Simulation summary

According to r2SCAN+rVV10 shifted to the HSE06 gap, BaSe$_2$ (barium diselenide) (C2/c, no. 15) has a n(589 nm, E ⊥ ab) of 2.25, a RI at 589 nm (along b) of 2.93 and a refractive index along the a axis at 589 nm of 4.15.
According to r2SCAN shifted to the HSE06 gap, the radium calcium tin oxide Ra$_3$CaSn$_2$O$_6$ (P$\bar{3}$m1, no. 164) has an ordinary refractive index at 589 nm of 2.32 and a refractive index n$_c$ at 589 nm of 2.14.
According to r2SCAN+rVV10 shifted to the HSE06 gap, C$_4$H$_7$Al$_3$FN$_2$O$_{12}$P$_3$ (P$\bar{1}$, no. 2) has a refractive index at 589 nm for light polarized at 42° to b of 1.48, a real part of the refractive index at 589 nm with the electric field 19° off the a axis of 1.56 and a 589 nm refractive index for polarization 38° off the c-axis of 1.58.
At the r2SCAN shifted to the HSE06 gap + spin-orbit coupling level, Bi3TaO7 (P-1) shows a real part of the refractive index at 589 nm with the electric field 41° off the a axis of 2.48, a 589 nm refractive index for polarization 43° off the c-axis of 2.51 and a refractive index at 589 nm for light polarized at 27° to b of 2.53.
According to r2SCAN+U shifted to the HSE06 gap, the silver manganese protactinium oxide AgMn$_2$PaO$_6$ (R3, no. 146) has an ordinary refractive index at 589 nm of 3.21 and a refractive index n$_c$ at 589 nm of 3.71.
According to r2SCAN+rVV10 shifted to the HSE06 gap, KHgBrF$_2$ (P2$_1$/m, no. 11) has a RI at 589 nm (along b) of 1.68, a 589 nm refractive index for polarization 34° off the c-axis of 1.70 and a real part of the refractive index at 589 nm with the electric field 24° off the a axis of 1.90.
According to r2SCAN+U shifted to the HSE06 gap, NaFe(SO4)2 (C2/m) has a 589 nm refractive index for polarization 9° off the c-axis of 1.75, a refractive index at 589 nm for light polarized at 7° to b of 1.76 and a real part of the refractive index at 589 nm with the electric field 12° off the a axis of 1.77.
At the r2SCAN+rVV10 shifted to the HSE06 gap level, Rb$_3$PuSb$_2$Te$_6$ (C2/m, no. 12) shows a n(589 nm, E ⊥ ab) of 2.93, a RI at 589 nm (along b) of 3.54 and a refractive index along the a axis at 589 nm of 3.63.
According to r2SCAN shifted to the HSE06 gap, the barium iridium oxide Ba$_2$IrO$_5$ (Pnma, no. 62) has a refractive index along the a axis at 589 nm of 3.01, a RI at 589 nm (along b) of 3.04 and a refractive index n$_c$ at 589 nm of 2.85.
According to r2SCAN+rVV10 shifted to the HSE06 gap, C15H14O4S (P-1) has a principal refractive index at 589 nm (axis close to the bc-plane normal) of 1.72, a 589 nm refractive index for polarization 9° off the c-axis of 1.80 and a refractive index n for 589 nm light polarised nearly perpendicular to (010) of 1.96.
According to r2SCAN shifted to the HSE06 gap, SrInAsO (P6$_3$mc, no. 186) has an ordinary refractive index at 589 nm of 3.19 and a refractive index n$_c$ at 589 nm of 2.50.
At the r2SCAN shifted to the HSE06 gap level, the rubidium tantalum vanadium oxide RbTaV$_2$O$_8$ (Pnma, no. 62) shows a refractive index along the a axis at 589 nm of 2.05, a RI at 589 nm (along b) of 2.04 and a refractive index n$_c$ at 589 nm of 2.06.
According to r2SCAN shifted to the HSE06 gap, K2ZnGeO4 (Pca21) has a refractive index along the a axis at 589 nm of 1.70, a RI at 589 nm (along b) of 1.70 and a refractive index n$_c$ at 589 nm of 1.71.
According to r2SCAN+rVV10 shifted to the HSE06 gap, C$_7$H$_{13}$Cl$_3$HgN$_2$ (Cc, no. 9) has a 589 nm refractive index for polarization 31° off the c-axis of 1.65, a real part of the refractive index at 589 nm with the electric field 12° off the a axis of 1.75 and a RI at 589 nm (along b) of 1.79.
According to r2SCAN+rVV10 shifted to the HSE06 gap, Cs$_2$PdBr$_4$Cl$_2$ (I4/mmm, no. 139) has an ordinary refractive index at 589 nm of 2.93 and a refractive index n$_c$ at 589 nm of 2.28.
According to r2SCAN shifted to the HSE06 gap, the barium lanthanum copper sulfide Ba$_2$LaCu$_5$S$_6$ (C2/m, no. 12) has a real part of the refractive index at 589 nm with the electric field 17° off the a axis of 2.78, a 589 nm refractive index for polarization 19° off the c-axis of 2.88 and a RI at 589 nm (along b) of 2.88.
According to r2SCAN shifted to the HSE06 gap, SrGdF5 (C2/c) has a real part of the refractive index at 589 nm with the electric field 40° off the a axis of 1.51, a RI at 589 nm (along b) of 1.53 and a 589 nm refractive index for polarization 43° off the c-axis of 1.53.
At the r2SCAN shifted to the HSE06 gap level, the bismuth aluminum oxide BiAlO$_3$ (P4mm, no. 99) shows an ordinary refractive index at 589 nm of 2.40 and a refractive index n$_c$ at 589 nm of 2.20.
At the r2SCAN shifted to the HSE06 gap level, titanite (calcium titanium silicate) (C2/c, no. 15) shows a refractive index at 589 nm normal to the bc plane of 1.93, a RI at 589 nm (along b) of 1.94 and a refractive index n$_c$ at 589 nm of 2.11. As measured, it has a refractive index of 1.93 (titanite, at 589 nm, middle principal value) and a refractive index of 1.9089 (titanite, single crystal, at 486.1 nm, middle principal value).
According to r2SCAN+rVV10 shifted to the HSE06 gap, C$_{13}$H$_{17}$N$_3$O (aminophenazone) (P2$_1$, no. 4) has a RI at 589 nm (along b) of 1.61, a real part of the refractive index at 589 nm with the electric field 22° off the a axis of 1.78 and a 589 nm refractive index for polarization 26° off the c-axis of 1.82.
According to r2SCAN+rVV10 shifted to the HSE06 gap, the potassium protactinium telluride K$_3$PaTe$_4$ (Cmmm, no. 65) has a refractive index along the a axis at 589 nm of 2.50, a RI at 589 nm (along b) of 3.11 and a refractive index n$_c$ at 589 nm of 3.22.
According to r2SCAN+rVV10 shifted to the HSE06 gap, C$_{12}$H$_{14}$N$_2$O$_2$ (P$\bar{1}$, no. 2) has a real part of the refractive index at 589 nm with the electric field 26° off the a axis of 1.55, a 589 nm refractive index for polarization 28° off the c-axis of 1.96 and a refractive index at 589 nm for light polarized at 45° to b of 2.36.
At the r2SCAN+rVV10 shifted to the HSE06 gap level, α-ZrI2 (P21/m) shows a RI at 589 nm (along b) of 2.75, a 589 nm refractive index for polarization 3° off the c-axis of 2.77 and a principal refractive index at 589 nm (axis close to the bc-plane normal) of 3.66.
At the r2SCAN+U shifted to the HSE06 gap level, Na2FeU2(C2O4)6·4H2O (P-1) shows a real part of the refractive index at 589 nm with the electric field 33° off the a axis of 1.69, a refractive index at 589 nm for light polarized at 55° to b of 1.73 and a 589 nm refractive index for polarization 32° off the c-axis of 1.79.